Computed values

formula & symmetry & case & functional & remark & substitution energy E$_{sub}$ [eV] \\
\hline
TaSi2 & P3112 & Al substituting for Ta, 1 in 9 & r2SCAN & - & 3.22 \\
tetragonal strontium titanium trioxide & I4/mcm, tetragonal & point defect Ba$_{\mathrm{Ti}}$, 1 in 8 & MS1 & doubtful: it includes the strain energy of another functional's geometry & 10.12 \\
Cd4 S1 Se3 & Pmn2$_{1}$, orthorhombic & point defect Te$_{\mathrm{Se}}$ (site 1 of 2), 1 in 12 & r2SCAN+D3(BJ) & doubtful: it includes the strain energy of another functional's geometry & 0.51 \\
C5 Ta2 W1 Zr2 & C2/m, monoclinic & point defect Si$_{\mathrm{C}}$ (next to 3 Ta and 3 Zr), 1 in 15 & PBEsol & - & 3.12 \\
Cd3 S1 Te2 & Imm2, orthorhombic & point defect Br$_{\mathrm{S}}$, 1 in 5 & r2SCAN & - & 0.89 \\
Co1 La6 Pt1 Rh2 & R3, rhombohedral & point defect Pd$_{\mathrm{Rh}}$ (next to 1 Co and 6 La), 1 in 8 & HSE06 & - & 0.19 \\
CdHg3STe3 & R3m & Cu substituting for Cd, 1 in 4 & r2SCAN+rVV10+SOC & doubtful: it includes the strain energy of another functional's geometry & 0.95 \\
Al3 Ca3 Sn2 Zn1 & P31m, trigonal & point defect Ge$_{\mathrm{Sn}}$, 1 in 12 & r2SCAN+D3(BJ)-ATM & - & -0.15 \\
PtAgCu5Al & R3m & Mg substituting for Ag, 1 in 4 & r2SCAN+SOC & doubtful: it includes the strain energy of another functional's geometry & -1.12 \\
Ag1 Al6 Cu1 & Fm-3m, cubic & point defect Pt$_{\mathrm{Cu}}$, 1 in 4 & r2SCAN & - & -1.83 \\
Ge5 Sn1 & P2$_{1}$, monoclinic & point defect In$_{\mathrm{Ge}}$ (site 5 of 5), 1 in 20 & r2SCAN & - & 0.47 \\
Au1 Sb1 & Pnma, orthorhombic & point defect In$_{\mathrm{Sb}}$, 1 in 16 & LDA & doubtful: it includes the strain energy of another functional's geometry & -0.37 \\